- wurtzite gallium nitride, substitutional Mo on the Ga site (MoGa), charge +1, spin 1, about C3v symmetry, nucleus: N with 3 Ga at 1.98 Å and 1 Mo at 2.02 Å, 2.02 Å from the atom with the most spin: HSE06 smallest-magnitude principal value of the ¹⁴N hyperfine tensor -1.50 MHz, nitrogen-14 hyperfine interaction tensor eigenvalue with the middle absolute value -1.50 MHz, largest-magnitude principal component of the nitrogen-14 hyperfine interaction -4.69 MHz, core-polarization contribution to the ¹⁴N isotropic hyperfine coupling constant -0.81 MHz
- reaction Cu(P(CH3)3)(Cp)* → Cu(P(CH3)3)* + (Cp)* on Al-terminated θ-CuAl2(001) precovered with 6.6 CH3 per nm², surface cell area 1.83 nm²: rev-vdW-DF2 (remark: the saddle has no imaginary mode on a rigid slab; the surface itself rearranges; the layer rearranges into a higher form than its reference, and a lower one may exist) Cu-C bond length in the transition state (breaking bond) 2.63 angstrom, total net Bader charge of the adsorbed species in the TS geometry -2.22 e, zero-point energy correction to the forward activation energy -0.03 eV
- H-decorated O vacancy near the interface of amorphous HfO2 on amorphous Al2O3, 0.9 Å into the a-Al2O3 from interface 1: r2SCAN (remark: one site in one model; not checked against measurements) energy released on binding a free H atom, with the defect in charge state +1 both before and after 3.97 eV, energy released on binding a free H atom, with the defect in charge state 0 both before and after 2.43 eV
- α-cristobalite SiO2(101) with a single-silanol density of 4.9 nm⁻², reaction O-AsCl2* + H2O → O-AsCl(OH)* + HCl (co-reactant's ligand exchange; following O-H* + AsCl3 → O-AsCl2* + HCl; the grafted As is bonded to one O of the surface), 1.63 nm² supercell: transition-state theory on RPBE//r2SCAN+rVV10 (remark: r2SCAN+rVV10 missed its lab check on barriers; a higher saddle may lie on the way) log10 of the first-order rate constant in s⁻¹ for barrier crossing from the adsorbed state at 300 °C 3.4, log10 of the first-order rate constant in s⁻¹ for barrier crossing from the adsorbed state at 400 °C 4.7
- (001) superlattice composed of the perovskites SrTiO3 and SrZrO3, 3/1 period, free-standing, monoclinic Pc, apc ≤ bpc: PBEsol (remark: not checked against measurements) a-axis lattice constant 3.949 angstrom, cell length b 3.949 angstrom, length of lattice vector c 3.940 angstrom, V per formula unit 61.43 Å^3, mean interoctahedral B–X–B bond angle 166.0 deg, maximum lattice angle deviation from 90° 0.1 deg
- NbC (Fm-3m), Ti migration by the interstitial mechanism: HSE06 on r2SCAN geometries (remark: not checked against measurements; a hybrid on so coarse a k-mesh is unreliable in a metal) 3D migration barrier 0.84 eV
- Si3H8* → SiH3SiH2* + SiH3* on the (111) face of NiSi, Ni/Si-terminated, with 1.7 CH2CHCH2 nm⁻² preadsorbed, surface cell area 1.16 nm²: RPBE//rev-vdW-DF2 (remark: getting through the layer probably has a higher barrier; the saddle is mainly another motion than the bond's breaking) transition-state energy relative to the separately adsorbed products 1.98 eV, ETS relative to the gas-phase reactant 1.03 eV, ΔETS relative to the clean surface (gas-phase reference for both) -0.11 eV
- Al4Sb3As (P-43m), interstitial N, an ordered alloy: G₀W₀@r2SCAN + r2SCAN+rVV10 relaxation energies (remark: a lower state may be missing; spin-orbit coupling matters here, and is left out; not converged with the cell's size; not checked against measurements) E(0/1+) - E_VBM 0.38 eV, acceptor ionization energy (1-/0) 1.01 eV
- monoclinic hafnium oxide, Si–Si complex (SiHf–SiHf), total magnetization (μB): 1 for q = -1, 0 for q = -2: DD-r2SCAN (remark: one charge is never the lowest (negative U); such values missed their lab check) E(q = -1, Req of q = -2) − E(q = -1, Req of q = -1) 1.35 eV, Huang–Rhys factor S for relaxation in charge state -1 from the geometry of charge state -2 28, ħΩ (charge -1, -1/-2 configuration coordinate) 43 meV, E(q = -2, Req of q = -1) − E(q = -2, Req of q = -2) 1.20 eV, Huang–Rhys factor S for relaxation in charge state -2 from the geometry of charge state -1 26, ħΩ (charge -2, -1/-2 configuration coordinate) 40 meV
- Sb diffusion along the symmetric tilt grain boundary of hcp Ru with boundary plane (10-11) and tilt axis [1-210]: RPBE (remark: the same calculation in r2SCAN missed its lab check) ΔE_sub of Sb relative to the most stable Sb state there 0.00 eV, energy of the Sb_Ru–v_Ru pair above the most favourable Sb configuration there 1.27 eV
- amorphous Ga-Zn-O with Ga:Zn = 1:2, H atom (neighbours Ga at 1.65 Å (which has 3 O), Zn at 1.94 Å (3 O); nearest O at 2.70 and 2.75 Å) at an O vacancy holding one H (charge 0; as H on metal; the missing O was bonded to 1 Ga and 3 Zn; nearest metals Zn at 1.7 Å, Zn at 2.0 Å, Zn at 2.1 Å, Ga at 2.2 Å and Zn at 3.3 Å): r2SCAN (remark: a learned potential made the glass; this form is never the stable one in HSE06) atomic s spin population ρs in the PAW sphere 0.022 electrons
- an N dangling bond (backed by two Si) with added H near the interface of Si3N4 on the polar faces of Al0.25Ga0.75N, 5.3 Å into the amorphous Si3N4 from interface 1, the metal face, (0001), of Al0.25Ga0.75N against Si3N4: HSE06 (remark: one site in one model; a lower structure may be missing; not checked against measurements) hydrogen binding energy relative to the interstitial 5.7 Å inside amorphous Si3N4, with the Fermi level at the middle of the Al0.25Ga0.75N band gap (positive if bound) 1.80 eV
- amorphous HfO2 film on a monolayer of WSe2, W atom (bonded to 1 H at 1.88 Å and 5 Se at 2.49 to 2.53 Å; bonded to the added H; 3.1 Å into the monolayer WSe2 from the other interface) at a Se vacancy with added 2 H (charge -1; spin moment 1 μB; 2.0 Å into the monolayer WSe2 from the interface) in a stack: PBEsol ΔSCF on HSE06+D3(BJ) geometries (remark: atoms' shifts narrowly missed their lab check; one small model of the interface; the mean of any spin-split line) W 4f CLS referenced to the mean line inside the monolayer WSe2 without the defect -0.51 eV
- amorphous Si2N2O with 1.7 NH2, 3.4 OH and 3.4 NH per nm², etch step (*NH)2(*O)Si(OH) + HF(g) + NH3(g) → (*NH)2SiF(OH) + *OH + NH3(g) (HF breaking the Si-O back bond, with NH3 as the proton's relay), at the Si that starts bonded to O at 1.62, O at 1.66, N at 1.70 and N at 1.73 Å, whose 1.66 Å bond breaks, 1.18 nm² cell: r2SCAN+rVV10 (remark: not checked against measurements; its edge-sharing tetrahedra may be unusually reactive; one patch of a glass that a learned potential made; one site of one small amorphous model; the surface is metastable, as it has a lower form) relative energy of the separated products (separated reactants = 0) -0.92 eV, energy of the adsorbed products relative to the separated reactants -1.46 eV, E_des of the gaseous product 0.54 eV
- [As(H2PO4)2(OH)] dissolved in water, trigonal pyramidal, singlet, ligand bound by 2 phosphoryl O, protonated at phosphoryl O ×4; ligand, in any protonation state: phosphate: ωB97M-V/SMD//B3LYP-D4 with no outer waters lowest Wiberg bond order from arsenic to the ligand's P-bound O 0.66, WBI_max(As–O_P), ligand phosphoryl O 0.68, As-OH bond order (Wiberg) 0.90
- amorphous In-Zn-O with In:Zn = 1:5, O atom (bonded to 4 Zn; 3.36 Å from the defect) at interstitial H (charge +1; as a hydroxyl; nearest metals Zn at 2.3 Å, Zn at 2.4 Å, Zn at 2.5 Å, Zn at 2.6 Å and Zn at 3.1 Å): r2SCAN (remark: not checked against measurements; a learned potential made the glass; without the cell's charged background, about 0.2 eV higher per unit of positive charge; with the core hole its sign may differ) ΔEB(O 1s, initial state) with respect to the pristine-film O average 0.26 eV, ΔEB(O 1s, initial state) with respect to the same site in the defect-free cell -0.05 eV
- amorphous In-Zn-O with In:Zn = 1:3, In atom (with a share of the trapped electrons; neighbours O at 2.12, 2.17, 2.19 and 2.29 Å; nearest metal In at 2.88 Å; 2.2 Å from the defect) at an O vacancy holding one H (charge -1; as H on metal; the missing O was bonded to 2 In and 1 Zn; nearest metals Zn at 1.9 Å, In at 2.1 Å, In at 2.2 Å, Zn at 2.6 Å and Zn at 2.9 Å): HSE06 ΔSCF on r2SCAN geometries (remark: not checked against measurements; a learned potential made the glass; it may ionize in a larger cell; metals trap two of the electrons, and in HSE06 such forms are almost never as stable as charge +1; without the cell's charged background, about 0.2 eV higher per unit of positive charge) ΔBE(In 3d) relative to the In mean in the defect-free film -0.67 eV
- amorphous In-Ga-O with In:Ga = 2:1, Ga atom (neighbours O at 1.89, 1.89, 1.90 and 2.16 Å; H at 1.69 Å; nearest metal Ga at 3.09 Å; 1.69 Å from the defect) at interstitial H (charge -1; as H on metal; nearest metals Ga at 1.7 Å, In at 2.2 Å, In at 2.8 Å, Ga at 2.9 Å and Ga at 3.1 Å): HSE06 ΔSCF on r2SCAN geometries (remark: not checked against measurements; a learned potential made the glass; the structure isn't a minimum in HSE06; usually not the lowest form at this charge; without the cell's charged background, about 0.2 eV higher per unit of positive charge) ΔBE(Ga 2p) relative to the Ga mean in the defect-free film -0.37 eV
- AlN(0001), with three F for every four top Al atoms, C atom (bonded to 3 H and N; C-N 1.49 Å) of intact adsorbed HNMe2, coverage 1.00 per nm²: r2SCAN ΔSCF on r2SCAN+rVV10 geometries (remark: not checked against measurements; the slab has an unscreened polarization field; a bond of the surface opens) C 1s BE shift from C bonded to 3 H and N in gas-phase Me2NH 0.30 eV, initial-state part of the C 1s shift (relative to C bonded to 3 H and N in gaseous HNMe2) 1.88 eV, final-state (screening) part of the C 1s shift (relative to C bonded to 3 H and N in gaseous HNMe2) -1.58 eV
- TiN(111) with a full layer of O on the sites of the next N layer and H on one O in three, band of the antisymmetric Mo-O stretch of O bonded to Mo (one mode per cell) at the reacting site after the step O-H* + MoO2Cl2 → O-MoO2Cl* + HCl, cell area 0.9 nm²: PBEsol (remark: not checked against measurements; an idealized termination; the product may have lower forms) IR intensity per cell with the field normal to the surface 0.3 km/mol
- aqueous conversion of [Ru(HO2)3(H2O)3]⁺ (distorted octahedral, singlet, ligand bound by 3 O, protonated at O ×3) to [Ru(HO2)3(H2O)3]⁺ (octahedral, triplet, ligand bound by 3 O, protonated at O ×3), ligand, in any protonation state: peroxide: r2SCAN-D4/SMD//B3LYP-D4 with no outer waters (remark: not checked against measurements; a structure keeps a stray imaginary mode) standard Gibbs energy change (ΔG°, 25 °C) 20.4 kJ mol⁻¹
- iridium oxide (P4_2/mnm), C bound to the Ir vacancy, C adjacent to 3 O: RPBE on rescaled r2SCAN geometries (remark: not checked against measurements) ZPE-uncorrected E_bind(C_i–vacancy) with attraction taken as positive 4.10 eV, trapping energy of interstitial carbon at the vacancy (positive if trapping is favourable, including r2SCAN zero-point energy) 4.07 eV
- a single Cr adatom on monolayer 1T-HfS2: transition-state theory on rev-vdW-DF2 with r2SCAN+rVV10's prefactor (remark: the same calculation in r2SCAN+rVV10 missed its lab check on barriers; a closer site of lower spin may have been missed) adatom hop rate per path along the easy diffusion direction at 25 °C 64 s⁻¹, adatom hop rate per path along the easy diffusion direction at 100 °C 9800 s⁻¹, adatom hop rate per path along the easy diffusion direction at 250 °C 3e+06 s⁻¹, adatom hop rate per path along the easy diffusion direction at 400 °C 7.3e+07 s⁻¹
- vacant O site near the interface of SiO2 on both polar faces of GaN, 3.0 Å into the amorphous SiO2 from interface 1, the Ga face, (0001), of GaN against SiO2, total charge 0, reaction: among the atoms of Si-Si + a free H atom, a step that breaks Ga-O and forms Si-H: HISS (remark: one path at one site in one model; the start was held apart, and is no minimum; not checked against measurements) initial-state energy relative to the neutral site and a free H atom -1.04 eV